Simulation summary

* orthorhombic Bi2CoO3(SO4) [Pbcm, No. 57], (121) facet, O-terminated, with Co (out of CoO), O (out of CoO) and BiO beneath, from the bulk band edges: r2SCAN+U+rVV10 electron affinity χ 3.00 eV
* CuAu-type copper indium sulfide, In-on-S antisite: r2SCAN with HSE06 band edges zero-phonon line for hole capture in charge state 0 0.90 eV, relaxation energy for hole capture in charge state 0 0.18 eV, mean energy of the phonons coupled to hole capture by a centre of charge 0 20 meV, HR factor S, lower limit (h⁺ capture, charge state 0) 9.3, classical hole capture barrier from the configuration coordinate diagram (initial charge 0) 0.69 eV, Eem (radiative h⁺ capture, initial charge 0) 0.71 eV
* rhombohedral ScInSe2 (scandium indium selenide) [R3m, No. 160], vacancy on the Se sublattice, 3a position (0, 0, 0.6), optimal growth conditions for forming this defect: r2SCAN+rVV10 with HSE06 band edges (remark: further charges may be stable) E_form (EF at midgap) 2.68 eV
* monoclinic Ag3FeV2O8 (silver iron vanadium oxide) [C2/c, No. 15], (11-4) facet, O-terminated, with O and O beneath: r2SCAN+U γ_surf 0.53 J/m^2
* tetragonal Cu2ScO4 (copper scandium oxide) [I41/a, No. 88], pair of Cu_Sc and Sc_Cu antisite defects, charge: 0: DFT (r2SCAN) antisite pair formation energy (nearby sites) 2.52 eV
* orthorhombic Lu3B5O12 [Pmna, No. 53], vacancy on the O sublattice, Wyck. 4h, x/a = 0, y/b = 0.24, z/c = 0.07: r2SCAN with HSE06 band edges (remark: further charges may be stable) zero-phonon line for hole capture in charge state 0 4.18 eV, relaxation energy for hole capture in charge state 0 1.58 eV, mean energy of the phonons coupled to hole capture by a centre of charge 0 87 meV, HR factor S, lower limit (h⁺ capture, charge state 0) 18.0, classical hole capture barrier from the configuration coordinate diagram (initial charge 0) 1.07 eV, Eem (radiative h⁺ capture, initial charge 0) 2.60 eV
* triclinic ordered RbSbSe1.5S0.5 [P1, No. 1], N substituting for Se, site 1a: 0.8 0.63 0.46: hybrid DFT (HSE06) (remark: further charges may be stable) (−1/0) level relative to the valence band maximum 0.71 eV, (−1/0) level's depth below the conduction band minimum 1.43 eV
* cattierite (cobalt disulfide): DFT (r2SCAN) ΔEf -0.46 eV atom⁻¹ [experimental value: formation enthalpy -150.9 kJ/mol, or -0.5213 eV/atom (cattierite, 298 K)]